Q: What does LDA give for Nb3V2Cr (Cmmm)?
A: The density of states within about 0.4 eV of the Fermi level is 1.402 states/eV per atom.

Task: estimate the r2SCAN result for LuZr$_3$ (P$\bar{6}$m2).
Answer: resistivity from phonons at 300 K (in the basal plane) 67.05 μΩ cm, resistivity from phonons at 300 K (along c) 131.1 μΩ cm, electron-phonon coupling constant λ 0.492 and electrons' mean free path at 300 K 2.940 nm

Task: estimate the PBEsol result for IrNiGeSi (Pmc2$_1$).
Answer: bulk modulus 189 GPa

Q: What does HSE06 give for Sb4Te4SeS3 (P1) (remark: doubtful: the cells may differ in a second way, such as a distortion that only some of them made, so their differences needn't come from the stated change)?
A: The calculated band gap is 1.3 eV.

Task: estimate the GAM result for Sc$_2$InAl$_3$N$_6$ (P$\bar{3}$m1).
Answer: formation energy -0.4 eV/atom

Task: estimate the PET-OMat-S (machine-learned potential) result for HfFe$_5$S$_6$ (P$\bar{3}$1m) (remark: not the ground state).
Answer: formation energy -0.5 eV/atom

Q: What does r2SCAN give for Mn$_2$Fe$_2$PdPt (P2/m) (fixed Mn$_2$Fe$_2$PdNi cell)?
A: The magnetic moment is 2.3 μB/atom.

Task: estimate the PBEsol result for Al$_3$PAs$_2$ (I$\bar{4}$m2) (pressurized to 3 GPa) (remark: without LO-TO splitting).
Answer: highest zone-center phonon 439 cm-1

Q: What does PET-OMAD-S (machine-learned potential) give for Cs$_2$AgAs (Cmcm) ((001) in-plane biaxial strain of +4.5%)?
A: The volume is 37 Å³/atom.

Task: estimate the HSE06 result for In$_3$BN$_3$P (P3m1) ((11$\bar{2}$0) in-plane biaxial strain of -1%).
Answer: volume 14 Å³/atom

Q: What does HSE06+BSE give for CaLa2SiO6 (R-3) (remark: doubtful)?
A: The binding energy of the lowest direct exciton is 0.700 eV, the energy of the lowest bright exciton is 5.420 eV and the refractive index at 589 nm with excitons is 2.118.

Q: What does r2SCAN give for MgRhZnGa (F-43m)?
A: The density is 7.452 g/cm³, the mean distance to the nearest neighbour is 2.668 Å, the lattice constant a is 6.161 Å and the mean distance from the Zn site to its 8 nearest neighbours is 2.668 Å.

Task: estimate the PBEsol+DMFT result for Zr$_2$HfTi$_3$O$_2$ (Imm2).
Answer: largest lasting moment of a d shell in the paramagnet 0.118 μB, largest instantaneous moment of a d shell 1.599 μB and mass enhancement of the quasiparticles 1.118

Task: estimate the LDA result for Mg$_2$CdZn$_3$S$_6$ (P3m1).
Answer: electron effective mass 0.23 m_e

Task: estimate the HSE06 result for In$_4$AlAs$_5$ (I$\bar{4}$m2).
Answer: density 5.242 g/cm³, mean distance to the nearest neighbour 2.593 Å, lattice constant a 4.257 Å, lattice constant c 30.09 Å and mean distance from the As site to its 4 nearest neighbours 2.608 Å

Q: What does DD-r2SCANH give for Mg3BN3 (P63/mmc)?
A: The calculated band gap is 3.5 eV.

Task: estimate the AFQMC result for CsAsH (P$\bar{1}$).
Answer: cohesive energy 2.413 eV/atom

Task: estimate the r2SCAN+rVV10 result for 2H-NbS$_2$ (P6$_3$/mmc) (+2.4% biaxial (0001) strain at constant perpendicular cell length).
Answer: density of states within about 0.2 eV of the Fermi level 1.000 states/eV per atom, energy relative to the unstrained cell 17.25 meV/atom and mean in-plane stress, positive in tension 5.534 GPa

Q: What does rVV10 give for Co$_5$Pt (Cmmm)?
A: The magnetic moment is 1.4 μB/atom.

Q: What does HSE06 give for In2Au3Sb5 (R3m)?
A: The volume is 31 Å³/atom.

Q: What does HSE06 give for TiAuB (Cmcm) (fixed TiCuB cell)?
A: The density of states within about 0.2 eV of the Fermi level is 0.236 states/eV per atom.

Q: What does PET-OMat-S (machine-learned potential) give for Ti$_4$Al$_3$ (I4/mmm)?
A: The formation energy is -0.2 eV/atom.

Q: What does AM05 give for BaLaNO (R3m) (+1.5% biaxial (10$\bar{1}$0) strain at constant perpendicular cell length)?
A: The energy relative to the unstrained cell is 5.681 meV/atom and the mean in-plane stress, positive in tension is 2.990 GPa.

Task: estimate the r2SCAN+rVV10 result for B$_7$N$_2$P$_4$As (R3m).
Answer: electron effective mass 0.31 m_e

Q: What does PBEsol give for WZnAl$_2$ (I$\bar{4}$m2) ((001) in-plane biaxial strain of +1%)?
A: The density of states within about 0.2 eV of the Fermi level is 0.142 states/eV per atom, the energy relative to the unstrained cell is 3.242 meV/atom and the mean in-plane stress, positive in tension is 3.535 GPa.

Q: What does HSE06 give for CdZnSn$_2$As$_4$ (I$\bar{4}$)?
A: The volume is 27 Å³/atom.

Q: What does optB88-vdW give for Y2AsN (P4/mmm)?
A: The formation energy is -1.4 eV/atom.

Q: What does r2SCAN+rVV10 give for Bi4S3SeTe2 (R3m)?
A: The electron effective mass is 0.38 m_e.

Task: estimate the r2SCAN result for Sc$_3$PtZn$_3$Si$_2$ (P$\bar{6}$2m).
Answer: lattice constant a 6.571 Å, lattice constant c 4.045 Å, density 6.392 g/cm³ and mean distance to the nearest neighbour 2.602 Å

Task: estimate the evGW0@r2SCAN result for SrZrF$_6$ (Fm$\bar{3}$m).
Answer: calculated band gap 11.4 eV

Task: estimate the HSE06 result for SnGe$_2$O$_6$ (Ima2).
Answer: volume 15 Å³/atom

Q: What does PBEsol give for Zn$_3$AsCl$_2$I (Pm)?
A: The lowest optical phonon at the zone centre (negative if imaginary) is 42.04 cm⁻¹.